Calculated properties

With r2SCAN, at 300 K with vibrations, we obtain for Ca₆GeO₈ (Fm3̄m) a V(300 K) from r2SCAN with phonon contributions of 14.03 Å³/atom. With r2SCAN+U, we obtain for Y7ScCr8Te8O48 (P-1) a bulk modulus B0 of 163 GPa. With r2SCAN, we obtain for SnMoO₄ (Cmmm) a volumetric mass density of 6.51 g/cc, a ΔE vs. competing phases of 96 meV atom⁻¹, an E_coh of 5.24 eV/atom and a total density of states (TDOS) at EF of 0.24 per eV per atom. Calculations on La3ZnAlS7 (P63) with r2SCAN yield a shear modulus of 29 GPa and a Young's modulus E of 75 GPa. Calculations on Ag₂CdSnSe₃S (P1) with HSE06 yield a computed band gap of 1.1 eV. Calculations on Eu3Ge5 (P-62m) with r2SCAN yield a bulk modulus B0 of 48 GPa. With r2SCAN, we obtain for ErNiAl₂ (Cmcm) a bulk modulus B0 of 102 GPa. Calculations on MgZr₅Al₃ (P6₃/mcm) with r2SCAN yield a ΔE for the lowest-energy site swap of two unlike atoms of 0.85 eV. With r2SCAN, we obtain for Heusler MgNi₂In a computed band gap of 0.0 eV. Calculations on Eu2CdZn (P4/mmm) with r2SCAN+rVV10 yield a total magnetic moment per atom of 0.0 Bohr magnetons per atom. Calculations on α-BaZn₂P₂ with r2SCAN yield a computed band gap of 0.6 eV. Calculations on MgZn3Se4 (I-42m) with r2SCAN yield a heat of formation of -1.0 eV/atom.